Computed values

Formula	Functional	Remark	Result
gas-phase abstraction from MoI4 by atomic hydrogen to form MoI3 and HI	PW6B95-D3(BJ)//ωB97X-D3(BJ)	the same calculation in ωB97M-V missed its lab check on activation energies; a lower saddle may exist	enthalpy change from separated reactants to the quartet-path TS at 298 K -61.2 kJ/mol
gas-phase reaction Lu(OtBu)3 → Lu(OH)(OtBu)2 + Me2C=CH2	ωB97M(2)//PBE0-D3(BJ)	not checked against measurements	Δ‡H at 298 K (one step) 272.6 kJ/mol